The $\mathrm{N_{O}}$–$\mathrm{H_{i}}$ pair in beta-Ga$_2$O$_3$ in C2/m (at the O site with 3 Ga neighbors (average distance 1.87 Å), spin moment 1 μB in the +1 charge state and 0 μB in the 0 charge state, with the 0 charge state in a metastable structure) was studied in DD-r²SCAN (remark: one charge is never the lowest (negative U); the host also self-traps holes; such barriers missed their lab check, and real ones can be far lower), where its classical barrier to hole trapping by the defect in charge state 0, from configuration-coordinate curves equals 1.34 eV and its non-radiative hole-capture barrier by Marcus theory, starting from charge state 0 equals 1.15 eV.
Within r²SCAN+rVV10, the etch step (*O)3SiCl + H2O(g) → (*O)2SiCl(OH) + *OH (H2O breaking the Si-O back bond) on α-cristobalite SiO$_2$(101) surface with 4.9 single silanols/nm² (simulation box with 1.63 nm² in-plane area) (remark: this method missed its lab check on barriers; a higher saddle may lie on the way) is found to have an E(TS) − E(adsorbed reactants) of 1.78 eV.
Within HSE06 ΔSCF on r²SCAN+rVV10 geometries, a C atom (bonded to H, 2 C and Hf; one of 5 alike) of intact adsorbed HfCp(NMe2)3 on bare GaAs(110) (coverage 0.74 per nm²) (remark: not checked against measurements) is found to have a BE(C 1s) − BE(C 1s of C bonded to H, 2 C and Hf in gaseous HfCp(NMe2)3) of -0.07 eV.
The etch step (*N)3Si(NH2) + HF(g) + HF(g) → (*N)3SiF + HF(g) + NH3(g) (HF replacing NH2, with a second HF as the proton's relay) on amorphous Si$_3$N$_4$ functionalized with NH$_2$ (4.3/nm²) and NH (4.3/nm²) (surface Si with pre-reaction bonds to N of 1.72, 1.75, 1.77 and 1.77 Å, of which the 1.72 Å one breaks, lateral cell area 1.16 nm²) was studied in HSE06-D3(BJ)//r²SCAN+rVV10 (remark: not checked against measurements; a proton is already shared or passed in the adsorbed state; one patch of a glass that a learned potential made; one site of one small amorphous model; the surface is metastable, as it has a lower form), where its E(slab with both reactants co-adsorbed) − E(slab) − ΣE(isolated molecules) equals -1.78 eV.
Within r²SCAN molecular dynamics, the recoil ejection of Cu from the surface of initially clean Cu(100) surface with Cl at a coverage of 3.9 × 10¹⁴ cm⁻² (θ = 0° kick along the outward normal to Cu, 5.417 eV, anchored by 8 Cu-Cu and 1 Cu-Cl bonds, 1.69 Å below the highest atom, 1.01 nm² cell, 0 K, single trajectory) is found to have a local magnetic moment in the atomic spheres of the Cu at 137.19 fs of 0.24 μ_B and a local magnetic moment in the atomic spheres of the Cu at 181.85 fs of 0.28 μ_B.
Within r²SCAN on HSE06 geometries, the $\mathrm{F_{N}}$–$\mathrm{Li_{Ga}}$ pair in wurtzite GaN (charge +1, spin 1/2, about Cs symmetry, nucleus: Ga with 4 N at 1.94 to 1.95 Å, 4.39 Å from the atom with the most spin, mean of 2 alike) (remark: the isotropic part lacks core polarization; in a test radical the isotropic part was over 25% off the all-electron value) is found to have a Fermi contact term for ⁶⁹Ga of -11.9 MHz and an anisotropic part (A∥ − a$_{iso}$)/2 of the ⁶⁹Ga hyperfine interaction of 0.99 MHz.
The reaction Zn(C2H5)2(g) → ZnC2H5* + C2H5* (dissociative adsorption; ZnC2H5 goes to the P atom and C2H5 to the In atom) at two bonded surface atoms (bare In and bare P) on pristine InP(110) (simulation box cross-sectional area: 1.47 nm2) was studied in transition-state theory on r²SCAN+rVV10 (remark: this method missed its lab check on barriers; a lower path may exist), where its log10(k/s⁻¹) from the adsorbed state at 400 °C equals 10.6, its log10(k/s⁻¹) from the adsorbed state at 550 °C equals 11.0 and its log10(k/s⁻¹) from the adsorbed state at 700 °C equals 11.3.
aqueous-phase scission of the indium–oxygen bond in In(OH)$_2$(H$_2$O)-OIn(OH)$_2$(H$_2$O) (a molecular model for In$_2$O$_3$) by HF (plus 3 explicit H2O, etchant conc. 1 M, route beginning with attachment of the incoming group to the metal) was studied in r²SCAN-D4/SMD//B3LYP-D4 (remark: this method missed its lab check; the metal has fewer neighbors than in many solids, so may react far more easily than its film; the metal may hold too few waters; ωB97M-V's barriers on metals are below measured ones; forms with a further bridge, which can be much lower, were left out), where its activation free energy at 25 °C (largest rise from the reactants or any earlier minimum) equals 33.6 kJ/mol and its decadic logarithm of the Eyring–Polanyi rate per bond in s⁻¹ at 25 °C with etchant at 1 mol dm⁻³ equals 6.9.
Within ωB97M-V/C-PCM//B3LYP-D4, aqueous Si-N bond scission in Si(NHSiH$_3$)$_2$(NH$_2$)-NH$_2$ (a cluster representing silicon nitride) by H$_3$PO$_4$ in the presence of H$_3$O⁺ (reactants plus 3 explicit H2O, preformed etchant complex conc. 1 M, associative mechanism) (remark: this method missed its lab check; the change with temperature is unreliable; ωB97M-V's Si-N barriers are far below those from measured etch rates) is found to have a log10 of the pseudo-first-order Eyring rate constant per bond in s⁻¹ at 80 °C and 1 mol/L preassociated etchant of 10.0 and a log10 of the pseudo-first-order Eyring rate constant per bond in s⁻¹ at 160 °C and 1 mol/L preassociated etchant of 10.7.
An In atom (bonded to 5 O at 2.04 to 2.31 Å) in In-Ga-O in the amorphous phase (In:Ga at. ratio 2:1) (quenched structure 3, no defects) was studied in r2SCAN (remark: such values missed their lab check, which had only other elements; a learned potential made the glass), where its indium-115 quadrupolar coupling C_Q equals 179 MHz and its electric-field-gradient (EFG) asymmetry η equals 0.84.
subsurface interstitial H under the W(100) surface (1.2 H atoms/nm², most stable site up to 2.15 Å deep) was studied in BEEF-vdW on rescaled rev-vdW-DF2 geometries (remark: the same calculation in rev-vdW-DF2 missed its lab check on pure metals), where its dissolution energy of hydrogen (reference: 0.5 H$_2$ gas, negative means exothermic) equals 0.94 eV and its energy with respect to surface-adsorbed H equals 1.72 eV.
A suspended (111)-oriented film, 3.03 nm in thickness, of OsAl in Pm$\bar{3}$m (35-atomic-layer slab, Al termination on both surfaces, 300 K, current ∥ [1$\bar{2}$1]) was studied in r2SCAN (remark: not checked against measurements), where its Sharvin conductance per width G$_{Sh}$/W at a Fermi-level offset of -0.2 eV equals 35.9 G₀/nm, its Sharvin conductance per width G$_{Sh}$/W at a Fermi-level offset of -0.1 eV equals 36.7 G₀/nm, its Sharvin conductance per width G$_{Sh}$/W at a Fermi-level offset of +0.1 eV equals 31.2 G₀/nm and its Sharvin conductance per width G$_{Sh}$/W at a Fermi-level offset of +0.2 eV equals 29.9 G₀/nm.
Within HSE06 on r²SCAN geometries, an O atom (bonded to 1 In, 1 Ga and 2 Zn at 1.98 to 2.16 Å) in a-InGaZnO (In:Ga:Zn = 5:1:3) (quenched structure 5, no defects) (remark: such values missed their lab check; a learned potential made the glass) is found to have a ¹⁷O C_Q of 2.34 MHz.
The $\mathrm{Al_{Si}}$–$\mathrm{C_{i}}$ pair in 4H-SiC (lowest-energy configuration for each charge state) was studied in r2SCAN (remark: its two charges lie on unlike sites or axes; not checked against measurements), where its transition level ε(0/1+) measured from the VBM equals 1.13 eV, its rate of change with pressure of E$_T$ − E$_V$ for the (+1/0) level equals 0 meV/GPa and its shift per unit pressure of the (+1/0) trap depth measured from the conduction band edge, E$_C$ − E$_T$ equals 3 meV/GPa.
A $\mathrm{Pt_{Hf}}$ center in HfZrO$_4$ in Pc (polar orthorhombic phase, Hf and Zr in alternate (001) planes, charge -1, spin 1/2, about C1 symmetry, nucleus: Pt with 5 O at 2.02 to 2.20 Å, part of the defect and with the most spin) was studied in HSE06, where its Voronoi spin population of the atom equals 0.664 electrons, its s-orbital spin population in the atom's PAW sphere equals 0.023 electrons, its N$_p$↑ − N$_p$↓ in the atom's PAW sphere equals 0.004 electrons and its d-orbital spin population in the atom's PAW sphere equals 0.593 electrons.
Within r²SCAN+rVV10//rev-vdW-DF2, the reaction acac* + NH3* → Hacac* + NH2* on Rh(100) (Hacac: acetylacetone (enol), acac: acetylacetonate) (remark: the same calculation in rev-vdW-DF2 missed its lab check) is found to have an E$_{act}$ vs. separately adsorbed reactants of 0.73 eV.